Calculated properties

We ran a mean-field microkinetic model on optB88-vdW//rev-vdW-DF2 (worse than guessing on published processes) on Rh thermal ALD on Rh(111) with RhH(CO)₄ as the precursor and H₂O₂ as the co-reactant (doses: 10 Pa for 2 s then 100 Pa for 10 s, with 5 s purges) (remark: this model missed its lab check; the model has no sink for the precursor's carbon, so any that stays limits growth; no sign that the precursor is stable) and found that its highest temperature of the ALD window (scanned from 50 to 400 °C) is 50 °C.
When Ir(111) surface under thermal ALD of Ir with IrCl(CO)₃, O₃ and H₂ supplied in turn (doses: 10 Pa for 2 s then 100 Pa for 10 s then 100 Pa for 10 s, with 5 s purges) is calculated with a mean-field microkinetic model on rev-vdW-DF2 (worse than guessing on published processes) (remark: this model missed its lab check; the model has no sink for the precursor's carbon, so any that stays limits growth; no sign that the precursor is stable; the film may be impure; by-products leave only because the model's crowding weakens their binding), the highest temperature of the ALD window (scanned from 50 to 400 °C) is 225 °C.
When thermal-mode ALD Ru on Ru(0001) (precursor: Ru(Me-amd)2(CO)₂, co-reactant: N₂H₄) (doses: 10 Pa for 2 s then 100 Pa for 10 s, with 5 s purges, Me-amd: N,N'-dimethylacetamidinate) is calculated with a mean-field microkinetic model on optB88-vdW//rev-vdW-DF2 (worse than guessing on published processes) (remark: this model missed its lab check; the model has no sink for the precursor's carbon, so any that stays limits growth; no sign that the precursor is stable), the highest temperature of the ALD window (scanned from 50 to 400 °C) is 400 °C.